DFT results

r2SCAN molecular dynamics gives the recoil ejection of F from the surface of amorphous HfO2 with 6.7 OH per nm², then modified (OH replaced by F: 3.3 per nm²) (kick along the outward normal to the F atom, which has 2 F-Hf bonds to the surface and lies 1.93 Å below the highest atom, 1.19 nm² cell at 0 K, one trajectory after a recoil of 9.932 eV) (remark: the fragment may still share charge with the slab where its flight was stopped; a learned potential made the glass) a surface-normal KE of F (t = 5.42 fs) of 9.36 eV, a surface-normal KE of F (t = 11.14 fs) of 7.87 eV, a surface-normal KE of F (t = 16.38 fs) of 6.34 eV, a surface-normal KE of F (t = 23.51 fs) of 4.78 eV, a surface-normal KE of F (t = 31.67 fs) of 3.70 eV and a surface-normal KE of F (t = 39.13 fs) of 3.07 eV.